Simulation summary

m-hafnium dioxide, O vacancy defect complexed with substitutional La on the Hf site (VO–LaHf), charge 0, spin 1/2, on the O site with 3 Hf at a mean 2.08 Å, about C1 symmetry, nucleus: Hf with 6 O at 2.06 to 2.17 Å, with the most spin by HSE06 (remark: hardly checked against measurements for such a metal; the orbital term is left out, and may be large; the isotropic part lacks core polarization) -> isotropic hyperfine coupling constant of ¹⁷⁷Hf 162 MHz, b(¹⁷⁷Hf) in A∥ = a + 2b 12.4 MHz